Calculations on MoRu3 in P6_3/mmc with HSEsol+SOC yield a volume of 13 Å³/atom.

With DFT (LDA), we obtain for CuScSn in P6_3mc a density of states within about 0.2 eV of the Fermi level of 0.202 states/eV per atom.

With DFT-r2SCAN, we obtain for CsMg4PAs2 in P4/mmm (1.5 GPa) a lattice constant a of 4.387 Å, a lattice constant c of 10.47 Å, a density of 3.388 g/cm³, a mean distance to the nearest neighbour of 2.753 Å, a shortest distance from Cs to its first shell of neighbours of 3.844 Å and a longest distance from Cs to its first shell of neighbours of 4.387 Å.

With DFT-r2SCAN, we obtain for Mg3ZnSi2O8 in R-3m a density of 4.056 g/cm³, a mean distance to the nearest neighbour of 1.778 Å, a lattice constant a of 5.736 Å, a lattice constant c of 13.90 Å and a mean distance from the Si site to its 4 nearest neighbours of 1.662 Å.

Calculations on AgInSe2 in P3m1 with DFT-r2SCAN yield a formation energy of -0.4 eV/atom. As measured, AgInSe2 (I-42d) has a formation enthalpy of -241.8 kJ/mol.

With DFT-PBEsol, we obtain for Ca4Zn3HgAs4 in P1 a longitudinal speed of sound in a polycrystal of 4.131 km/s, a transverse speed of sound in a polycrystal of 2.213 km/s and an elastic Debye temperature of 259.5 K.

Calculations on InAl3P3Sb in Pmm2 (+3% biaxial (001) strain at constant perpendicular cell length) with DFT-r2SCAN (remark: without LO-TO splitting) yield a highest zone-center phonon of 400 cm-1.

With DFT-r2SCAN, we obtain for Y6AlGaSe4 in C2/m a volume of 25 Å³/atom.